According to r²SCAN, cubic CaSi₂ (calcium disilicide) [P4₃32] has an incompressibility of 69 GPa.

According to GGA-PBEsol, orthorhombic Ba₂Ti₃MnAs₄O₂ [Fmmm] has an incompressibility of 78 GPa.

At the HISS+SOC level, tetragonal Ag₂ZnF₄ [I4̄] shows an incompressibility of 26 GPa.

According to HSE, hexagonal TaPdCu [P6̄m2] has an incompressibility of 201 GPa.

At the GGA-PBEsol level, Ta2MoSi [Ama2] shows an incompressibility of 232 GPa.

At the GGA-PBEsol level, cubic ZrRuTe [F4̄3m] shows an incompressibility of 157 GPa.

At the GGA-PBEsol level, ZnHgTi2O6 [R3] shows an incompressibility of 164 GPa.

According to SevenNet-0 (machine-learned potential), tetragonal Cs₂NaNbSe₄ [I4̄2m] has an incompressibility of 14 GPa.

At the PET-OMAD-S (machine-learned potential) level, orthorhombic NbTa₂W₃ [Cmm2] shows an incompressibility of 220 GPa.

According to PET-OMAD-S (machine-learned potential), CsCl-type IrGa has an incompressibility of 220 GPa.

At the PET-MAD-S 1.6 (machine-learned potential) level, rhombohedral Mg₄S₂SeTe [R3m] shows an incompressibility of 48 GPa.

At the MACE-MPA-0 (machine-learned potential) level, InGaNAs [R3m] shows an incompressibility of 74 GPa.

According to r²SCAN, orthorhombic KInSe [Cmcm] has an incompressibility of 27 GPa.

According to SevenNet-0 (machine-learned potential), monoclinic Sn₄SSe₂Te [P2/m] has an incompressibility of 39 GPa.

At the PET-OMat-S (machine-learned potential) level, Mg2Si2P3Bi [C2] shows an incompressibility of 57 GPa.

At the SevenNet-0 (machine-learned potential) level, cubic Cd₆TiO₈ [Fm3̄m] shows an incompressibility of 125 GPa.

At the PET-OMat-S+D3(BJ) (machine-learned potential) level, orthorhombic K₂Ca₂I₅Br [Amm2] shows an incompressibility of 18 GPa.

According to GGA-PBEsol, hexagonal Mg₄Cu₂SnGe [P6̄m2] has an incompressibility of 60 GPa.

At the GGA-PBEsol level, orthorhombic CdGePSb [I2₁2₁2₁] shows an incompressibility of 57 GPa.

At the SevenNet-0 (machine-learned potential) level, monoclinic Ba₂HgS₂Br₂ [C2/m] shows an incompressibility of 8 GPa.

According to PET-MAD-S 1.6 (machine-learned potential), MgZn4S5 [I-4m2] has an incompressibility of 72 GPa.

According to GGA-PBEsol, CuAgGeS2Te [Cm] has an incompressibility of 66 GPa.

According to PET-OMat-S (machine-learned potential), Fe6AlGe [P4/mmm] has an incompressibility of 138 GPa.

According to PET-OMat-S (machine-learned potential), Ti2Al3Ag3 [Pm] (remark: doubtful: the cells may differ in a second way, such as a distortion that only some of them made, so their differences needn't come from the stated change) has an incompressibility of 103 GPa.

At the HSE level, tetragonal ordered TaGe₀.₅Si₁.₅ [P4mm] shows an incompressibility of 188 GPa.

According to GGA-PBEsol, trigonal NaAgPtBr₆ [P312] has an incompressibility of 18 GPa.

According to HSE, orthorhombic Ag₃NbSe₂Te₂ [Cmm2] has an incompressibility of 19 GPa.

At the GGA-PBEsol level, monoclinic In₃Ga₂As₄P [Cm] shows an incompressibility of 62 GPa.

At the HSE level, BaSr2Zn [P4/mmm] shows an incompressibility of 14 GPa.

At the HSE level, tetragonal ordered Mg₀.₅Zn₀.₅Y [P4/mmm] shows an incompressibility of 49 GPa.

At the GGA-PBEsol level, tetragonal VGeAs [I4mm] shows an incompressibility of 140 GPa.

At the r²SCAN+D3(BJ) level, tetragonal V₃Se₂ [I4/mmm] shows an incompressibility of 80 GPa.